When Ni5Zn4Ga (P4/m) is calculated with LDA, the DOS near EF (about ±0.2 eV) is 0.534 states/eV per atom.